Simulation summary

compound; system; functional; remark; work function of the uncoated surface [eV]
unmodified copper (100); ordered monolayer of the alcohol C10H5F17O (R-OH → RO* + ½ H2, R = 1H,1H,2H,2H-perfluorodecyl), surface density 2.25 molecules per nm², 1 in each cell; optB88-vdW on rev-vdW-DF2 geometries; "not checked against measurements; noisy by about 0.05 eV"; 4.83
unmodified silver (111); ordered monolayer of the carboxylic acid C7H6O2 (R-COOH → RCOO* + ½ H2, R = phenyl), surface density 3.47 molecules per nm², 1 in each cell; optB88-vdW on rev-vdW-DF2 geometries; "not checked against measurements; noisy by about 0.05 eV"; 4.77
unmodified iridium (111); ordered monolayer of the amine C4H11N (R-NH2 → RNH2*, R = butyl), surface density 4.49 molecules per nm², 2 in each cell; optB88-vdW on rev-vdW-DF2 geometries; "not checked against measurements; noisy by about 0.05 eV"; 5.77
adsorbate-free TiN(100); ordered monolayer of the carboxylic acid C12H25NO2 (R-COOH → RCOO* + ½ H2, R = 11-aminoundecyl), surface density 3.2 molecules per nm², 2 in each cell; optB88-vdW on rev-vdW-DF2 geometries; "not checked against measurements; noisy by about 0.05 eV"; 3.19
adsorbate-free RuO2(110); ordered monolayer of the sulfonic acid C12H26O3S (R-SO3H → RSO3* + H*, R = dodecyl, H* on a surface anion), surface density 2.55 molecules per nm², 1 in each cell; BEEF-vdW on rev-vdW-DF2 geometries; "not checked against measurements; r2SCAN+rVV10's magnetism here may be an artefact"; 5.78
adsorbate-free θ-phase TaN(0001) with Ta as the top layer; ordered monolayer of the amine C6H7N (R-NH2 → RNH2*, R = phenyl), surface density 4.48 molecules per nm², 2 in each cell; optB88-vdW on rev-vdW-DF2 geometries; "not checked against measurements; noisy by about 0.05 eV"; 5.26
unmodified platinum (111); ordered monolayer of the carboxylic acid C7H5F9O2 (R-COOH → RCOO* + ½ H2, R = 1H,1H,2H,2H-perfluorohexyl), surface density 2.5 molecules per nm², 1 in each cell; optB88-vdW on rev-vdW-DF2 geometries; "not checked against measurements; noisy by about 0.05 eV"; 5.98
bare Nb(110); ordered monolayer of the amine C8H19N (R-NH2 → RNH2*, R = octyl), 4.34 molecules per nm², 1 per cell; optB88-vdW on rev-vdW-DF2 geometries; "not checked against measurements; noisy by about 0.05 eV"; 4.71
unmodified aluminum (111); ordered monolayer of the alkyne C8H6 (R-C≡CH → RCC* + ½ H2, R = phenyl), surface density 4.84 molecules per nm², 2 in each cell; rev-vdW-DF2; not checked against measurements; 4.24
unmodified cobalt (0001); ordered monolayer of the carboxylic acid C12H24O3 (R-COOH → RCOO* + ½ H2, R = 11-hydroxyundecyl), surface density 4.76 molecules per nm², 1 in each cell; optB88-vdW on rev-vdW-DF2 geometries; "not checked against measurements; noisy by about 0.05 eV"; 5.24
bare Rh(111); ordered monolayer of C6H6O (R-OH → RO* + ½ H2, R = phenyl), 4.6 molecules per nm², 2 per cell; optB88-vdW on rev-vdW-DF2 geometries; "not checked against measurements; noisy by about 0.05 eV"; 5.47
bare NiAl(110); ordered monolayer of the carboxylic acid C7H5F9O2 (R-COOH → RCOO* + ½ H2, R = 1H,1H,2H,2H-perfluorohexyl), 2.47 molecules per nm², 2 per cell; optB88-vdW on rev-vdW-DF2 geometries; "not checked against measurements; noisy by about 0.05 eV"; 4.88
bare Au(111); ordered monolayer of the alkyne C14H26 (R-C≡CH → RCC* + ½ H2, R = dodecyl), 5.49 molecules per nm², 2 per cell; optB88-vdW on rev-vdW-DF2 geometries; "not checked against measurements; noisy by about 0.05 eV; without the herringbone reconstruction"; 5.49
uncoated beta-Mo2N(001); ordered monolayer of the thiol C8H18S (R-SH → RS* + ½ H2, R = octyl), surface density 5.54 molecules per nm², 1 in each cell; r²SCAN+rVV10 on rev-vdW-DF2 geometries; "not checked against measurements; r2SCAN+rVV10's magnetism here may be an artefact"; 3.81
adsorbate-free RuAl(110); ordered monolayer of the phosphonic acid C4H11O3P (R-PO(OH)2 → RPO3H* + ½ H2, R = butyl), surface density 3.19 molecules per nm², 2 in each cell; optB88-vdW on rev-vdW-DF2 geometries; "not checked against measurements; r2SCAN+rVV10's magnetism here may be an artefact; noisy by about 0.05 eV"; 4.92
unmodified tantalum (110); ordered monolayer of the amine C6H7N (R-NH2 → RNH2*, R = phenyl), surface density 5.21 molecules per nm², 2 in each cell; optB88-vdW on rev-vdW-DF2 geometries; "not checked against measurements; noisy by about 0.05 eV"; 4.99